DFT results

r²SCAN predicts that an O atom (bonded to 1 In and 2 Ga; 3.92 Å from the defect) at interstitial H (charge -1; as a hydroxyl; nearest metals Ga at 2.3 Å, Ga at 2.5 Å, In at 2.6 Å, Ga at 2.6 Å and In at 2.9 Å) in amorphous In-Ga oxide (In:Ga = 1:1) (remark: not checked against measurements; a learned potential made the glass; metals trap two of the electrons, and in HSE06 such forms are almost never as stable as charge +1; includes a lasting rearrangement of the glass; without the cell's charged background, about 0.2 eV higher per unit of positive charge; with the core hole its sign may differ) has an O 1s binding energy shift in the initial-state approximation, relative to the O mean in the pristine film of -0.20 eV and an initial-state chemical shift of the O 1s XPS binding energy from the same atom's defect-free value of -0.11 eV. r²SCAN predicts that an O atom (bonded to 1 In, 1 Ga and 1 Zn; 2.82 Å from the defect) at an O vacancy holding one H (charge -1; as H on metal; the missing O was bonded to 1 In, 1 Ga and 1 Zn; nearest metals Zn at 1.7 Å, In at 2.0 Å, Ga at 2.6 Å, Ga at 3.4 Å and Ga at 3.6 Å) in amorphous InGaZnO4 generated with a cooling rate of 3 K/ps (remark: not checked against measurements; a learned potential made the glass; metals trap two of the electrons, and in HSE06 such forms are almost never as stable as charge +1; without the cell's charged background, about 0.2 eV higher per unit of positive charge; with the core hole its sign may differ) has an O 1s binding energy shift in the initial-state approximation, relative to the O mean in the pristine film of -0.64 eV and an initial-state chemical shift of the O 1s XPS binding energy from the same atom's defect-free value of -0.16 eV. r²SCAN gives an O atom (bonded to 2 Ga and 1 Zn; 3.06 Å from the defect) at an O vacancy (charge +2; the missing O was bonded to 3 Ga; nearest metals Ga at 2.3 Å, Ga at 2.3 Å, Ga at 2.9 Å, Zn at 3.0 Å and Ga at 3.0 Å) in amorphous multicomponent oxide with In, Ga and Zn cations in a mole ratio of 1:4:1 (remark: not checked against measurements; a learned potential made the glass; includes a lasting rearrangement of the glass; without the cell's charged background, about 0.2 eV higher per unit of positive charge; with the core hole its sign may differ) an O 1s binding energy shift in the initial-state approximation, relative to the O mean in the pristine film of -0.05 eV and an initial-state chemical shift of the O 1s XPS binding energy from the same atom's defect-free value of 0.17 eV. r²SCAN gives an O atom (bonded to 3 Ga; 2.77 Å from the defect) at an O vacancy (charge 0; the missing O was bonded to 4 Ga; nearest metals Ga at 1.9 Å, Ga at 1.9 Å, Ga at 2.4 Å, Ga at 2.8 Å and Ga at 3.1 Å) in amorphous ternary oxide containing indium and gallium in a mole ratio of 1 to 5 (remark: not checked against measurements; a learned potential made the glass; includes a lasting rearrangement of the glass; with the core hole its sign may differ) an O 1s binding energy shift in the initial-state approximation, relative to the O mean in the pristine film of 0.11 eV and an initial-state chemical shift of the O 1s XPS binding energy from the same atom's defect-free value of -0.23 eV. r²SCAN predicts that an O atom (neighbours Ga at 1.86 Å (which has 4 O), Ga at 1.94 Å (4 O), Zn at 2.10 Å (4 O), Zn at 2.25 Å (5 O); 2.4 Å from the defect) at an O vacancy holding one H (charge +1; as H on metal; the missing O was bonded to 1 Ga and 2 Zn; nearest metals Zn at 2.0 Å, Ga at 2.1 Å, Zn at 2.3 Å, Ga at 2.9 Å and Ga at 3.2 Å) in amorphous Ga-Zn oxide (Ga:Zn = 1:1) (remark: not checked against measurements; a learned potential made the glass; without the cell's charged background, about 0.2 eV higher per unit of positive charge; with the core hole its sign may differ) has an O 1s binding energy shift in the initial-state approximation, relative to the O mean in the pristine film of 0.38 eV and an initial-state chemical shift of the O 1s XPS binding energy from the same atom's defect-free value of 0.76 eV. r²SCAN gives an O atom (bonded to 1 In and 3 Zn; 3.25 Å from the defect) (the higher in shift of 2 such) at an O vacancy holding one H (charge +1; as H on metal; the missing O was bonded to 1 In and 3 Zn; nearest metals Zn at 2.0 Å, Zn at 2.1 Å, In at 2.4 Å, Zn at 2.8 Å and Zn at 3.4 Å) in amorphous ternary oxide containing indium and zinc in a mole ratio of 1 to 3 (remark: not checked against measurements; a learned potential made the glass; without the cell's charged background, about 0.2 eV higher per unit of positive charge; with the core hole its sign may differ) an O 1s binding energy shift in the initial-state approximation, relative to the O mean in the pristine film of 0.49 eV and an initial-state chemical shift of the O 1s XPS binding energy from the same atom's defect-free value of 0.24 eV. r²SCAN gives an O atom (bonded to 2 In, 1 Ga and 1 Zn; 3.72 Å from the defect) at an O vacancy with one H 5.5 Å away (charge +1; as H on metal; the missing O was bonded to 1 In and 2 Ga; the metals nearest to the vacant site are Ga at 1.8 Å, Ga at 2.1 Å, In at 2.3 Å, Ga at 2.8 Å and Ga at 3.3 Å) in amorphous In-Ga-Zn oxide (In:Ga:Zn = 2:3:1) (remark: not checked against measurements; a learned potential made the glass; without the cell's charged background, about 0.2 eV higher per unit of positive charge; with the core hole its sign may differ) an O 1s binding energy shift in the initial-state approximation, relative to the O mean in the pristine film of 0.18 eV and an initial-state chemical shift of the O 1s XPS binding energy from the same atom's defect-free value of -0.10 eV.